α-cristobalite SiO2(101) surface with 4.9 single silanol groups per nm², band of the rock of CH3 bonded to Si (mixed with the antisymmetric Si-C stretch of CH3 bonded to Si; the 4th highest in wavenumber of 4 such; one mode per cell) at the reacting site after the step O-H* + SiMe3Cl → O-SiMe2Cl* + CH4, cell area 1.6 nm² / DFT-PBEsol (remark: such values missed their lab check in r2SCAN+rVV10; the product may have lower forms) / ω_harm 675 cm⁻¹
β-Si3N4, Mn at the Si position, lowest-energy configuration for each charge state / DD-r2SCAN (remark: the supercell may bias an open shell's anisotropy; not checked against measurements) / lowest eigenvalue of the elastic dipole tensor in charge state -1, with the Fermi level at the VBM (positive for lattice expansion) 7.7 eV / second-largest principal value of the elastic dipole tensor P_ij at q = -1 with the Fermi level at the valence band edge (positive sign for expansion) 15.2 eV / highest elastic dipole principal value for the defect with charge -1, Fermi level at the top of the valence band (expansion positive) 16.6 eV
a-In–Ga–Zn–O with cation ratio In:Ga:Zn = 3:2:1, In atom (bonded to 5 O; 3.58 Å from the defect) at an O vacancy holding two H (charge 0; as two H on metals; the missing O was bonded to 2 In, 1 Ga and 1 Zn; nearest metals Zn at 1.9 Å, Ga at 2.1 Å, In at 2.5 Å, In at 3.1 Å and In at 3.6 Å) / LAK on r2SCAN geometries (remark: such values missed their lab check, which had only other elements; a learned potential made the glass) / ¹¹⁵In NMR quadrupolar coupling parameter C_Q 190 MHz
the aqueous cleavage of the Si-Si bond of SiH2-SiH2 in the ring SiH2(SiH2)4 (a cluster model of amorphous silicon) by F⁻, 3 further explicit waters, etchant at 1 mol/L, associative path / PBE0-D3(BJ)/SMD//B3LYP-D4 (remark: this method missed its lab check; no saddle was found, so a constrained structure stands in for it; in ωB97M-V/SMD it lies below a neighboring minimum, so is no barrier from that side) / G_rel of the second TS (Si–Si bond rupture, 25 °C, zero at the isolated reactants) 78.8 kJ mol⁻¹ / ΔG(isolated reactants → TS3) at 25 °C with the Si-O bond forming in TS3 81.9 kJ mol⁻¹
hydroxylated (-111) surface of monoclinic HfO2 with 2.3 terminal OH/nm² and 2.3 bridging OH/nm², band of the O-H stretch of weakly hydrogen-bonded OH bonded to Hf (one mode per cell) at the reacting site before the step (O)2HfCl2* + H2O → (O)2HfCl(OH)* + HCl (earlier: HfCl4 binds at O-H and loses Cl as HCl, then the grafted group loses Cl as HCl to another O-H), cell area 1.3 nm² / rev-vdW-DF2 (remark: not checked against measurements) / infrared intensity I_⊥ (per cell, field perpendicular to the surface plane) 19 km/mol
gas-phase dissociative electron attachment e⁻ + Ir(hfac) → Ir⁻ + hfac, hfac: hexafluoroacetylacetonato / r2SCAN-D4//ωB97X-D3(BJ) (remark: not checked against measurements) / 0 K thermochemical threshold energy 2.15 eV
HfBeSi (P63/mmc), r2SCAN structure / HSE06 + Boltzmann transport with a constant mean free path (remark: not checked against measurements) / relative resistivity change in a transverse magnetic field (orbital effect, averaged over three axes, B times mean free path of 100 T nm) 9.8 % / relative resistivity change in a transverse magnetic field (orbital effect, averaged over three axes, B times mean free path of 1000 T nm) 180 % / longitudinal orbital magnetoresistance Δρ/ρ at Bℓ = 100 T nm, averaged over three axes 6.5 % / longitudinal orbital magnetoresistance Δρ/ρ at Bℓ = 1000 T nm, averaged over three axes 65 %
the first transition state in the aqueous cleavage of the Si-N bond of Si(NHSiH3)2(NH2)-NHSiH3 (a cluster model of silicon nitride) by water, 3 further explicit waters, in pure water, associative path; at this point: Si-O forms / B3LYP-D4/C-PCM / Si-N bond distance (bond to the leaving group) 1.708 Å / abs(ν_imag) 138 cm⁻¹ / bond-forming Si–O distance 2.495 Å / bond angle between the attacking and departing groups 79 deg
Al2O3 on Si(001), Al atom (bonded to 5 O at 1.79 to 1.98 Å; 7.0 Å into the amorphous Al2O3 from the interface) in a stack / r2SCAN ΔSCF on HSE06 geometries (remark: atoms' shifts narrowly missed their lab check; one small model of the interface; the frozen core made Al's shifts 12% off in test molecules) / Al 2p chemical shift from the average binding energy in the bulk-like region of the amorphous Al2O3 0.41 eV
Ru(0001)-p(2×2)-O (θ = 1/4, hcp sites), C atom (in C2H6N; bonded to 3 H and N; C-N 1.46 Å) of the adsorbed product of the step Ti(NMe2)4 → Ti(NMe2)3* + NMe2*, coverage = 0.99/nm2 / RPBE ΔSCF on r2SCAN+rVV10 geometries (remark: not checked against measurements; the product may have lower forms) / Fermi-referenced C 1s BE plus the adsorbate-free surface's work function, minus the 1s BE of carbon bonded to 3 H and N in gas-phase TDMAT -0.31 eV
imidazole adsorbed on Si(100)-(2×1), with one Cl on each dimer atom, not dissociated, surface concentration 0.85E14 cm-2 / HSE06-D3//r2SCAN+rVV10 (remark: not checked against measurements; a bond of the surface opens) / adsorption energy, defined as E(adsorbate/surface) − E(surface) − E(free adsorbate) -0.53 eV
zinc blende GaAs, complex of the Ga vacancy and N at the As position, charge -1, spin 1, about Cs symmetry, nucleus: Ga with 4 As at 2.46 to 2.49 Å, 4.5 Å from the atom with the most spin, mean of 2 alike / DD-PBE0 on HSE06 geometries (remark: the isotropic part lacks core polarization) / isotropic hyperfine parameter a(⁶⁹Ga) 14.1 MHz / dipolar hyperfine coupling T(⁶⁹Ga) (A∥ = A_iso + 2T) 4.87 MHz